First-principles data

crystal & symmetry & system & theory & strain normal to the (110) plane [%] \\
\hline
tetragonal Ni₉PtFeMn & P4mm & biaxially strained by -2% in the (110) plane & PBE & 1.557 \\
Ba2PbHf3O9 & P4/mmm & +0.75% biaxial strain in the (110) plane & PBE & -0.509 \\
tetragonal AlInSb₂ & P-4m2 & biaxially strained by +2% in the (110) plane & PBEsol & -2.118 \\
tetragonal CaRb₂H₄ & I4/mmm & biaxially strained by -2% in the (110) plane & r2SCAN & 0.997 \\
tetragonal Pb₅SSe₄ & I4/mmm & biaxially strained by -2.25% in the (110) plane & PBEsol & 0.351 \\
tetragonal NbZrN₂ & P4/mmm & biaxially strained by -3.6% in the (110) plane & PBE & 1.613 \\
CoRuGeSi & P4mm & -2% biaxial strain in the (110) plane & PBEsol & 1.311 \\
tetragonal KHF₂ & I4/mcm & biaxially strained by +1.2% in the (110) plane & LDA & -0.786 \\
W3MoGeSi7 & I4mm & +1.5% biaxial strain in the (110) plane & PBE & -0.744 \\
La3FeAl2O9 & P4/mmm & +1% biaxial strain in the (110) plane & PBEsol & -0.621 \\
FePt2Ni9 & P4/mmm & +3% biaxial strain in the (110) plane & PBEsol & -1.885 \\
tetragonal GaScBa₂O₄F₂ & I4/mmm & biaxially strained by -0.5% in the (110) plane & LDA & 0.391 \\
tetragonal Fe₃Mn & P4/mmm & biaxially strained by +1% in the (110) plane & PBE & -1.210 \\
TiVO4 & I-4m2 & +2% biaxial strain in the (110) plane & PBEsol & -2.095 \\
tetragonal PtRh & P4/mmm & biaxially strained by +1.6% in the (110) plane & PBEsol & -1.768 \\
ZrO2 & P42/nmc & -3.6% biaxial strain in the (110) plane & PBE & 1.471 \\
tetragonal MnNaAs & P4/nmm & biaxially strained by +1.2% in the (110) plane & PBEsol & -0.537 \\
tetragonal Cd₂TeSe & P-4m2 & biaxially strained by -3.6% in the (110) plane & r2SCAN & 4.832 \\
tetragonal ZnCdTe₂ & P-4m2 & biaxially strained by +2.4% in the (110) plane & PBEsol & -3.073 \\
Ruddlesden-Popper Ba2SnO4 & I4/mmm & +1.5% biaxial strain in the (110) plane & PBEsol & -1.060 \\
tetragonal Ga₃P₂Sb & I-4m2 & biaxially strained by -3% in the (110) plane & PBEsol & 2.654 \\
MnFeNi6 & P4/mmm & +1.2% biaxial strain in the (110) plane & PBEsol & -0.744 \\
tetragonal MoWO₆ & P4/nmm & biaxially strained by +1% in the (110) plane & PBEsol & -0.147 \\
tetragonal HfO₂ & - & biaxially strained by -2% in the (110) plane & PBEsol & 0.803 \\
LaYCu2Sb4 & P4mm & +2.4% biaxial strain in the (110) plane & PBEsol & -1.246 \\
tetragonal SnGe₃ & P-4m2 & biaxially strained by +1% in the (110) plane & PBEsol & -0.867 \\
tetragonal Zr₂NbO₆ & I4/mmm & biaxially strained by +3.6% in the (110) plane & PBEsol & -1.657 \\
cristobalite-type BAsO₄ & - & biaxially strained by +1% in the (110) plane & PBEsol & -0.660 \\
TlSe-type GaInSe₂ & - & biaxially strained by -0.75% in the (110) plane & r2SCAN & 0.631 \\
tetragonal AlGa₂P₃ & I-4m2 & biaxially strained by +1% in the (110) plane & PBEsol & -0.948 \\
MoGaAs & I4mm & -0.8% biaxial strain in the (110) plane & PBEsol & 0.301 \\
tetragonal AgPdMg₂ & P4/mmm & biaxially strained by +1.2% in the (110) plane & PBE & -0.984 \\